DFT results

## Mn-Sn-Al compound MnSnAl (P4₂/mmc), with the lattice vectors of MnGaAl
AM05 results
magnetic moment: 0.41 μB/atom

## Rh-Pd-Ag compound RhPdAg₄ (Pmmm)
DFT (PBEsol) results
magnetic moment: 0.09 μB/atom

## CrCu5 (Cmmm), on the lattice of CrRh5
r2SCAN meta-GGA results
magnetic moment: 0.71 μB/atom

## Zr-Pt-Co-Zn compound ZrPtCoZn (I-4m2)
HSE06 hybrid DFT results
magnetic moment: 0.25 μB/atom

## Fe-Pd-Cu compound FePd₂Cu (P4/mmm), +1.5% uniaxial deformation along [001], cell otherwise fixed
rev-vdW-DF2 results
magnetic moment: 0.87 μB/atom

## vanadium iron oxide (VFeO₃) (R3c)
r²SCAN+rVV10 results
magnetic moment: 1.18 μB/atom
observed: VFeO3 (phase not stated): saturation moment per atom = 0.03 μB (4.2 K, at 11 kG, weak net moment, vibrating coil magnetometer)

## Co-Ni compound Co₃Ni (Pm-3m), P = 6 GPa
HISS results
magnetic moment: 1.58 μB/atom

## yttrium cobalt phosphide (YCo₂P₂) (I4/mmm), -0.8% (100) biaxial strain
OFR2 results
magnetic moment: 0.28 μB/atom

## niobium manganese silicide (Nb₂Mn₃Si) (R-3m)
OFR2 results
magnetic moment: 0.51 μB/atom

## Nb-Mo-Co compound Nb₂MoCo (P4/mmm), +3.6% uniaxial deformation along [001], cell otherwise fixed
r²SCAN+rVV10 results
magnetic moment: 0.34 μB/atom

## D022 VPd3 (I4/mmm), +4.5% shear strain between [100] and [001]
DFT (PBEsol) results
magnetic moment: 0.08 μB/atom

## Cs₂KMoBrF₅ (I4mm), -1.5% (001) biaxial strain
HSE06 hybrid DFT results
magnetic moment: 0.30 μB/atom